Computed values

PBE0@PBE gives wurtzite LiBr (P6_3mc, No. 186) a calculated bandgap energy of 6.9 eV. Measurements on LiBr (rock salt, Fm-3m) find a band gap of 7.6 eV (mostly low-temperature values).
EAM (force field) predicts that Co2PdNi (R-3m, No. 166) (-2% equibiaxial strain in (0001)) has an elastic strain energy of 10.20 meV per atom and a mean in-plane stress σ_∥ (positive = tensile) of -7.067 GPa.
HSE06@PBE gives ilmenite-type LiAsO3 (R-3, No. 148) a calculated smallest valence-to-conduction band gap at the same k-point of 6.011 eV.
rev-vdW-DF2 gives ordered Sc0.5In0.5N (Amm2, No. 38) an electron band mass of 0.38 m₀.